1. cyclo[C(C)CHCHCHCH] adsorbed on Ru(0001): rev-vdW-DF2 shortest bond from adsorbate C to surface Ru 2.02 Å, longest C-C bond length within the adsorbate 1.50 Å